Simulation summary

Q: What does r2SCAN ΔSCF on r2SCAN+rVV10 geometries give for a Co atom (bonded to 4 C and Co, and to Ru and Al of the surface) of intact adsorbed dicobalt hexacarbonyl tert-butylacetylene on bare RuAl(110) surface (surface concentration Γ = 1.00 nm⁻²) (remark: its lab check passed, but had no case like this; partly dissociated, with a bond stretched by over 18%; its calibration, in a metal, may not carry over; at best metastable, as a reacted form is lower; less sure for a transition metal in a compound)?
A: The core-level Co 2p3/2 binding energy (from the Fermi level, calibrated to one measured line) is 778.61 eV.

Q: What does harmonic transition-state theory on optB88-vdW//rev-vdW-DF2 give for the decomposition of NH3* to NH2* + H* over Ir(211) in the presence of coadsorbed cyclopentadienyl (Cp) at 1.6 nm⁻² (surface cell area 1.82 nm²) (remark: the same calculation in rev-vdW-DF2 missed its lab check on clean surfaces' barriers; any barrier to entering the layer is left out)?
A: The log10 of the reaction probability per collision from the gas (300 °C, if the layer doesn't block it) is -0.3.

Task: estimate the optB86b-vdW on r2SCAN geometries result for Rh diffusion via vacancies in cubic purple plague [Fm-3m] (substituting for Al, as a complex with a vacant Al site) (remark: the same calculation in r2SCAN missed its lab check).
Answer: activation energy of diffusion at a fixed vacancy concentration 0.75 eV

Q: What does LAK on r2SCAN geometries give for an O atom (bonded to 3 In and 1 Ga at 1.91 to 2.20 Å) in amorphous mixed oxide of indium, gallium and zinc in the atomic proportions 3:2:1 (defect-free quenched configuration #5) (remark: such values missed their lab check; a learned potential made the glass)?
A: The quadrupole coupling C_Q of ¹⁷O is -2.41 MHz.

Task: estimate the HISS + one-dimensional multiphonon theory with HSE06 coupling result for a substitutional Tc impurity at the Ti site in tetragonal strontium titanate [I4/mcm] (spin-polarized, total moment 1 μB at charge state +2 and 2 μB at charge state +1) (remark: depends on the cell's size; may include a distortion of the host itself; from an extrapolated curve; depends on where the coupling is taken; such values missed their lab check badly, and real capture can be far faster).
Answer: direct multiphonon capture cross-section at 300 K (hole capture at charge +1) 1.2e-17 cm²

Task: estimate the binary-encounter-Bethe (BEB) theory on G0W0 levels//ωB97X-D3(BJ) result for gaseous ScCl3(AsH3) (name: (arsine)trichloroscandium) (remark: not checked against measurements).
Answer: electron-impact ionization rate coefficient (Maxwellian electrons, kT = 2 eV) 4e-16 m³/s, electron-impact ionization rate coefficient (Maxwellian electrons, kT = 3 eV) 3.9e-15 m³/s, electron-impact ionization rate coefficient (Maxwellian electrons, kT = 5 eV) 2.7e-14 m³/s and electron-impact ionization rate coefficient (Maxwellian electrons, kT = 10 eV) 1.4e-13 m³/s

Task: estimate the GGA-PBEsol result for F migration in bulk Rh (remark: the same calculation in r2SCAN missed its lab check).
Answer: energy of the substitutional F above the most stable state of F there 0.00 eV, energy of the pair of substitutional F and a vacancy on Rh sites above the most stable state of F there 0.96 eV and energy of the interstitial F above the most stable state of F there 1.62 eV

Task: estimate the r2SCAN on r2SCAN+rVV10 geometries result for a Pca2_1 HfO2 (100) slab in vacuum (6 cation layers) (polar axis along c, 1×2 cell, no passivation, 1 Hf replaced by Y with 1 interstitial H per 51 Å² cell, dopants in the second cation layer from the surface) (remark: not checked against measurements; includes a move of the H to the surface).
Answer: solution energy (taking up bixbyite Y2O3 and H2O and giving off monoclinic HfO2) -0.745 eV per Y and change on doping in the vacuum-level step (face near the dopants minus far face) -1.57 eV

Q: What does optB88-vdW//rev-vdW-DF2 give for [CH3][N]1[Si]2[N]([CH3])[C]12[CH3] adsorbed on Ni/Si-terminated NiSi(010) (axes b < a < c) (remark: the same calculation in rev-vdW-DF2 missed its lab check)?
A: The formation energy (against CH4(g), NH3(g), SiH4(g) and H2(g)) is 2.54 eV.

Q: What does r2SCAN+rVV10//rev-vdW-DF2 give for Cl elimination from adsorbed SiH2Cl2 to adsorbed SiH2Cl on Si-terminated TaSi2(10-12) already carrying 9.2 Cl/nm² (surface cell area 1.53 nm²) (remark: the same calculation in rev-vdW-DF2 missed its lab check on clean surfaces' barriers; the layer has a lower arrangement that the search missed; the surface itself rearranges; counts from the reactant's rearranged layer; the top may be too high, as its layer is in a higher form than the reactant's; may include a further rebuilding of the surface; the layer is metastable; only an estimate, as no saddle converged)?
A: The energy of the transition state relative to the gas-phase reactant is 2.66 eV.

Q: What does r2SCAN-D4/SMD//B3LYP-D4 give for the solution-phase reaction NH2OH + SiH3(GeH3) → SiH3(ONH2) + GeH4 (solvent: water) (in pure water, 1 M undissociated molecules, continuum solvation only) (remark: checked against only a few measurements)?
A: The Gibbs energy of reaction at 25 °C is -53.8 kJ/mol.

Q: What does r²SCAN give for a substitutional Pt impurity at the Mg site in cubic magnesium oxide [Fm-3m] (spin-polarized, total moment 1 μB at charge state -1 and 0 μB at charge state -2) (remark: one vibration describes it poorly; such barriers missed their lab check, and real ones can be far lower)?
A: The classical capture barrier from the configuration-coordinate curves (electron capture at charge -1) is 0.41 eV, the Marcus capture barrier (electron capture at charge -1) is 0.14 eV and the Marcus capture barrier (hole capture at charge -2) is 0.79 eV.